{"formula": "alpha-LiNH2", "sg": "I-4", "xc": "r²SCAN", "hole effective mass in the ab plane [m_0]": 4.7}
{"formula": "RuEuTeO6", "sg": "P-31c", "xc": "r²SCAN", "number of 5d electrons per europium atom in filled states": 0.9, "DOS-weighted average of E − EF over occupied Eu 5d states [eV]": -5.15, "number of 4f electrons per europium atom in filled states": 6.5, "DOS-weighted average of E − EF over occupied Eu 4f states [eV]": -0.65, "number of 4d electrons per ruthenium atom in filled states": 6.0, "DOS-weighted average of E − EF over occupied Ru 4d states [eV]": -3.33}
{"formula": "LaCa2NaSe4", "sg": "P2/m", "xc": "r²SCAN+rVV10 shifted to the HSE06 gap", "calculated absorption onset energy minus bandgap [eV]": 1.01, "photon energy hν at the 10 per micron onset of direct absorption [eV]": 3.46, "α_direct at λ = 589 nm [per μm]": 0.00, "limiting efficiency of a 0.5-micrometre-thick solar cell based on the direct absorption spectrum [%]": 2.8}
{"formula": "Cu4PdY", "sg": "P-6m2", "xc": "r²SCAN", "interband ε2 at 3 eV": 9.9, "interband ε2 at 5 eV": 5.5}